formula, space group, system, method, remark, result
Ta2AgAl3, P63/mmc, "(10-10)-oriented surface, thickness t = 9.0 Å", r²SCAN+SOC, -, density of states within about 0.2 eV of the Fermi energy 0.413 states/eV per atom
IrCo2Ag, R-3m, "(11-20)-oriented surface, thickness t = 6.6 Å", vdW-DF-cx, -, density of states within about 0.2 eV of the Fermi energy 1.079 states/eV per atom; spin polarisation in the vicinity of the Fermi level -33.61 %; largest local magnetic moment (spin contribution) 1.809 Bohr magnetons
WMo2Ru3, P-6m2, "(11-20) surface, 6.9 Å film", PBEsol, -, density of states within about 0.2 eV of the Fermi energy 1.154 states/eV per atom
LaPtBN, P4/nmm, "(100)-oriented surface, thickness t = 5.7 Å", HSE06, doubtful, density of states within about 0.2 eV of the Fermi energy 0.245 states/eV per atom
Sr2Pd2Ag, P4/mbm, -, WC, doubtful, density of states within about 0.2 eV of the Fermi energy 0.486 states/eV per atom
Ta3Ru4Al, R-3m, "(11-20) surface, 6.6 Å film", HSE06, -, density of states within about 0.2 eV of the Fermi energy 0.394 states/eV per atom
1T-TiSSe, -, "two-dimensional crystal, 3L", LDA (VWN), "doubtful: the k-mesh, or the interpolation on it, may be too coarse", density of states within about 0.2 eV of the Fermi energy 0.272 states/eV per atom
IrSn4, P4/nbm, -, WC, -, density of states within about 0.2 eV of the Fermi energy 0.341 states/eV per atom
SiTe (silicon monotelluride), P-3m1, "two-dimensional crystal, thickness 1 layer", MS-PBEl, -, density of states within about 0.2 eV of the Fermi energy 0.129 states/eV per atom
CeTiGe, I4/mmm, "(100)-oriented surface, thickness t = 8.0 Å", PBEsol, -, density of states within about 0.2 eV of the Fermi energy 2.949 states/eV per atom; spin polarisation in the vicinity of the Fermi level 50.00 %; largest local magnetic moment (spin contribution) 1.016 Bohr magnetons
Nb8Au, I4/mmm, -, PBEsol, -, density of states within about 0.2 eV of the Fermi energy 0.858 states/eV per atom
Ti4Ru5Al, P4/mmm, "(101)-oriented surface, thickness t = 11.9 Å", r2SCAN, -, density of states within about 0.2 eV of the Fermi energy 0.353 states/eV per atom
Mo2GaC, R3m, "(11-20) surface, 9.0 Å film", N12, -, density of states within about 0.2 eV of the Fermi energy 0.794 states/eV per atom
HfNb2Sn, P21/m, "(100) surface, 8.5 Å film", HSE12, -, density of states within about 0.2 eV of the Fermi energy 0.599 states/eV per atom
Ca2AgGaN, P21/m, -, r²SCAN+SOC, -, density of states within about 0.2 eV of the Fermi energy 0.297 states/eV per atom
YPdBC, P4/nmm, "(100)-oriented surface, thickness t = 9.3 Å", r²SCAN+D3(BJ), -, density of states within about 0.2 eV of the Fermi energy 0.215 states/eV per atom
BaPt2GeBi, P21/m, "(010)-oriented surface, thickness t = 7.0 Å", HISS+SOC, -, density of states within about 0.2 eV of the Fermi energy 0.388 states/eV per atom
β-tantalum heminitride, -, "(10-11)-oriented surface, thickness t = 10.0 Å", PBEsol, -, density of states within about 0.2 eV of the Fermi energy 0.630 states/eV per atom
Zr3FeN, Cmcm, "(110)-oriented surface, thickness t = 12.5 Å", HSE06, -, density of states within about 0.2 eV of the Fermi energy 0.485 states/eV per atom
LaRuFeP2, I-4m2, "(100)-oriented surface, thickness t = 9.8 Å", r2SCAN, -, density of states within about 0.2 eV of the Fermi energy 0.626 states/eV per atom
LaIrAl, -, "(010) slab, thickness: approx. 8 Å, indexing: ordered cell, substitution: In for outermost Al", HSE06, -, density of states within about 0.2 eV of the Fermi energy 0.579 states/eV per atom
CaCo2Sn2, I4/mmm, "(100) surface, 8.3 Å film", MS1, -, density of states within about 0.2 eV of the Fermi energy 0.567 states/eV per atom; spin polarisation in the vicinity of the Fermi level -29.15 %; largest local magnetic moment (spin contribution) 1.847 Bohr magnetons
Ta4Cr, I4/m, "(100)-oriented surface, thickness t = 7.2 Å", r2SCAN, -, density of states within about 0.2 eV of the Fermi energy 1.054 states/eV per atom
MnNiSn, F-43m, -, PBEsol, -, density of states within about 0.2 eV of the Fermi energy 0.560 states/eV per atom; average Fermi velocity 4.768 10⁵ m/s; spin polarisation in the vicinity of the Fermi level 9.98 %; isotropic shear modulus μ (Hill approximation) 44.43 GPa; Young's modulus E in the Hill approximation 117.7 GPa; c11 170.7 GPa
Al2VO5, Cmcm, "(010)-oriented surface, thickness t = 9.3 Å", PBEsol, -, density of states within about 0.2 eV of the Fermi energy 0.416 states/eV per atom; spin polarisation in the vicinity of the Fermi level 99.01 %; largest local magnetic moment (spin contribution) 1.161 Bohr magnetons
NbInS2, P-6m2, "(11-20)-oriented surface, thickness t = 9.8 Å", HSE12s, doubtful, density of states within about 0.2 eV of the Fermi energy 0.299 states/eV per atom
V4W3Cr, P4/mmm, "(110) surface, 4.3 Å film", r²SCAN+rVV10, -, density of states within about 0.2 eV of the Fermi energy 1.488 states/eV per atom
WPtNi, I4mm, "(110) surface, 9.6 Å film", r2SCAN, -, density of states within about 0.2 eV of the Fermi energy 0.889 states/eV per atom
YGeS, I4/mmm, -, LDA, -, density of states within about 0.2 eV of the Fermi energy 0.345 states/eV per atom
CrRu3, P63/mmc, -, r2SCAN, -, density of states within about 0.2 eV of the Fermi energy 1.028 states/eV per atom
Zr4PtZn, C2/m, "(100)-oriented surface, thickness t = 5.4 Å", PBEsol, -, density of states within about 0.2 eV of the Fermi energy 1.465 states/eV per atom
Mg2PdBi, P4/mmm, -, r²SCAN+SOC, -, density of states within about 0.2 eV of the Fermi energy 0.403 states/eV per atom